rutile-type iridium oxide(100) surface, film 9.0 angstroms in thickness; DFT-PBEsol (remark: doubtful: the cells may differ in a second way, such as a distortion that only some of them made, so their differences needn't come from the stated change); density of states N(E) averaged over approximately EF ± 0.2 eV: 0.711 states/eV per atom
Mo2IrNiGe2 (P-4m2); HSEsol; density of states N(E) averaged over approximately EF ± 0.2 eV: 0.594 states/eV per atom
TaPtS2Se2 (Cm), sheet, 3 layers; r2SCAN+D3(BJ); density of states N(E) averaged over approximately EF ± 0.2 eV: 0.582 states/eV per atom
GdFeO3-type bismuth manganite(001) surface, film 8.1 angstroms in thickness; DFT-PBEsol; density of states N(E) averaged over approximately EF ± 0.2 eV: 0.157 states/eV per atom; spin polarisation of the electronic states near the Fermi level: 90.52 %; largest local magnetic moment (spin contribution): 3.301 μB
AlMn₂Mo (#225); DFT-r2SCAN (remark: doubtful); density of states N(E) averaged over approximately EF ± 0.2 eV: 0.422 states/eV per atom; average vF: 3.501 10⁵ m/s; spin polarisation of the electronic states near the Fermi level: -10.69 %; largest local magnetic moment (spin contribution): 3.458 μB
Ir₃Rh, thin film exposing the (0001) face, ~11 Å thick, outermost Ir replaced by Zn; SG4 (remark: doubtful); density of states N(E) averaged over approximately EF ± 0.2 eV: 0.931 states/eV per atom
W5Ag (Cmmm), (010) surface, 13.9 Å film; mBEEF; density of states N(E) averaged over approximately EF ± 0.2 eV: 0.962 states/eV per atom
Au₂BiSn(112̄0) surface (#187), film 6.7 angstroms in thickness; DFT-HSE06; density of states N(E) averaged over approximately EF ± 0.2 eV: 0.428 states/eV per atom
Al₆CoCu₃(112̄0) surface (#156), film 8.1 angstroms in thickness; DFT-r2SCAN; density of states N(E) averaged over approximately EF ± 0.2 eV: 0.301 states/eV per atom
GeHgSb₂(110) surface (#122), film 6.7 angstroms in thickness; r2SCAN+SOC; density of states N(E) averaged over approximately EF ± 0.2 eV: 0.158 states/eV per atom
α-zirconium monosilicide(110) surface (#62), film 9.9 angstroms in thickness; HSE03; density of states N(E) averaged over approximately EF ± 0.2 eV: 0.327 states/eV per atom
PPtRu, thin film exposing the (110) face, ~8 Å thick, outermost Pt replaced by Ni; vdW-DF-cx; density of states N(E) averaged over approximately EF ± 0.2 eV: 0.604 states/eV per atom